α-cristobalite SiO₂(101) with a single-silanol surface concentration of 4.9 × 10¹⁴ cm⁻², reaction O-SiH2(NEt2)* + H2O → O-SiH(NEt2)(OH)* + H2 (co-reactant's ligand exchange; following O-H* + SiH2(NEt2)2 → O-SiH2(NEt2)* + HNEt2; the grafted Si is bonded to one O of the surface), A_cell = 1.63 nm² by HSE06-D3(BJ)//r2SCAN+rVV10 with a ωB97M-V cluster correction (remark: not checked against measurements) → adsorption energy before reaction (negative if bound) -0.72 eV, reaction energy (from the separated reactants to the separated products) -1.06 eV, reaction energy (from the separated reactants to the adsorbed products, before desorption) -0.65 eV
clean Ge(001)-2×1, reaction Si3H8(g) → Si3H7* + H* (dissociative adsorption) at neighbouring atoms of two dimers in one row (bare Ge and bare Ge), 2.56 nm² cell by rev-vdW-DF2//r2SCAN+rVV10 (remark: not checked against measurements) → adsorption energy before reaction (negative if bound) -0.60 eV, reaction energy (from the separated reactants to the product) -1.38 eV
Si(100)-(2×1):Cl with one Cl per dimer atom, etch step (*Si)SiCl3 + H2O(g) → *SiH + SiCl3(OH)(g) (H2O breaking the last Si-Si back bond; once the site has reacted with 2 Cl2), A_cell = 1.18 nm² by rev-vdW-DF2//r2SCAN+rVV10 (remark: not checked against measurements; includes the strain of a crowded layer) → adsorption energy before reaction (negative if bound) -0.16 eV
β-Si3N4(0001) with 6.0 NH2 and 6.0 NH per nm², etch step (*N)2SiF2 + HF(g) → (*N)SiF3 + *NH (HF breaking the Si-N back bond; once the site has reacted with 1 HF; the site also has a dative bond to *NH2), 1.50 nm² cell by ωB97M-V//r2SCAN+rVV10 (remark: not checked against measurements) → adsorption energy before reaction (negative if bound) -0.75 eV, reaction energy (from the separated reactants to the product) -0.96 eV
hydroxylated monoclinic HfO2(-111), with 2.3 terminal OH and 2.3 bridging OH per nm², reaction OH* + H2O2 → OOH* + H2O (surface group's replacement), 1.31 nm² cell by r2SCAN+rVV10 (remark: not checked against measurements; includes a rearrangement of the surface; the reference surface relaxed to a lower form; the surface rearranged as it relaxed) → adsorption energy before reaction (negative if bound) -1.60 eV